Computed values

hexagonal K2Ca3Rh9P7(11-20) surface (No. 174)
functional: r2SCAN+rVV10
surface energy σ: 1.09 J m⁻²

triclinic BaSrC3 (No. 2)
functional: r2SCAN+rVV10
total magnetic moment per atom: 0.00 μ_B/atom

rhombohedral Ni4AlSi3 (No. 146)
functional: r²SCAN
total magnetic moment per atom: 0.00 μ_B/atom

trigonal NbPdAs8 (No. 163)
functional: r2SCAN+rVV10
ΔHf: -0.24 eV per atom

monoclinic Hg2Cd2TeSe3(100) surface (No. 5)
functional: r2SCAN+rVV10
surface energy σ: 0.37 J m⁻²

tetragonal RbMnZnAs2 (No. 119), pair: Mn Zn
functional: PET-OMATPES, in a cluster expansion on structures that the potential relaxed and DFT didn't
order–disorder temperature TOD from a cluster expansion (CE) of ML-potential energies: 540 K
complete disordering temperature (MLIP-based cluster expansion): 590 K
antisite fraction at 1000 K from an MLIP-based cluster expansion: 50 %
cluster-expansion ordering energy based on a machine-learned interatomic potential: 18 meV/atom

rhombohedral diholmium trisulfide (No. 167)
functional: HSE
volume per atom: 24.9 A^3/atom

triclinic Sn2(AsO4)(PO4)(OH)2·2H2O (No. 1)
functional: r²SCAN
density: 3.62 g/cm3
energy above the convex hull of competing phases: 25 meV/atom
E_coh per atom: 4.28 eV per atom

Y16CuGa15O48 (P-1)
functional: r2SCANh
computed band gap Eg: 2.47 eV

monoclinic Hg5Cd12SnSe6S12 (No. 8)
functional: r2SCAN+rVV10
density: 5.82 g/cm3
energy above the convex hull of competing phases: 51 meV/atom
E_coh per atom: 2.69 eV per atom

orthorhombic KGe3P3 (No. 55)
functional: r2SCAN+rVV10
ΔHf: -0.24 eV per atom

rhombohedral CaY2Te4 (No. 166)
functional: r²SCAN
electronic part of the relative permittivity at the r²SCAN level: 7.35

Na4Fe5Ge4Si3O24 (P1)
functional: r2SCAN+U
density: 4.10 g/cm3
energy above the convex hull of competing phases: 28 meV/atom

hexagonal copper(I) antimonide (No. 194), compare: elements
functional: RPBE
volume V from the Hammer–Hansen–Nørskov functional (RPBE): 15.60 A^3/atom
energy of formation E_f at the RPBE level: 0.066 eV per atom
expt.: Cu3Sb (phase not stated): formation enthalpy -2.5 kcal/mol, or -0.0271 eV/atom (298 K)

K2MgIr8Al5Ge2 (I4/mmm)
functional: r2SCAN+rVV10
volume per atom: 16.9 A^3/atom

rhombohedral KPb12MoS14 (No. 148)
functional: r2SCAN+rVV10
ΔHf: -0.69 eV per atom

cubic Ti3AlC4 (No. 221)
functional: r²SCAN
total magnetic moment per atom: 0.00 μ_B/atom

triclinic MgNiIn4Al4F30 (No. 2)
functional: r2SCAN+rVV10
density: 4.32 g/cm3
energy above the convex hull of competing phases: 19 meV/atom
E_coh per atom: 4.66 eV per atom

orthorhombic LiSrBiMoO6 (No. 33)
functional: r²SCAN
energy gain on self-trapping of an excess electron: 1.06 eV
electron polaron level below the CBM: 2.19 eV
self-trapping energy EST of an electron polaron on a metal or metalloid atom: 1.06 eV

tetragonal MgCdO2 (No. 122), ion: O, by: vacancy, directions: 3
functional: a learned potential (on structures that it relaxed and DFT didn't)
activation energy for oxygen migration in all three dimensions by the vacancy mechanism, from a machine-learned interatomic potential: 1.11 eV

trigonal Zr3TaC3Bi2 (No. 156)
functional: r²SCAN
total magnetic moment per atom: 0.00 μ_B/atom

Sc11Mg4Hf5As20 (I4/m)
functional: r²SCAN
total magnetic moment per atom: 0.00 μ_B/atom

orthorhombic Lu6Fe4Pd5(001) surface (No. 65)
functional: r²SCAN
surface energy σ: 1.57 J m⁻²

tetragonal K5(CN2)2Br (No. 139)
functional: r2SCAN+rVV10
ΔHf: -0.84 eV per atom

α-dinitrogen tetraoxide
functional: r2SCAN+rVV10
rigidity modulus: 10 GPa
Young's modulus E: 24 GPa

LaAc2V2N6 (C2/m)
functional: r²SCAN
ΔHf: -1.45 eV per atom

tetragonal SnSiSe4(114) surface (No. 82)
functional: r2SCAN+rVV10
surface energy σ: 0.59 J m⁻²

Ca11CuCo8Ge12O48 (C2)
functional: r2SCAN+U
volume per atom: 11.2 A^3/atom

ReGeSb (P4/nmm), (111) surface
functional: GGA-PBEsol
surface energy σ: 0.78 J m⁻²

Ru2PtAl4 (I4/mmm), (001) surface
functional: r²SCAN
surface energy σ: 1.56 J m⁻²

MgGeTa2Mo2O12 (Cmmm)
functional: r2SCAN+rVV10
bulk modulus B: 238 GPa

Hf3AsN3 (C2/m), start: HSE06
functional: G0W0 from HSE06 with spin-orbit coupling
computed band gap Eg: 1.12 eV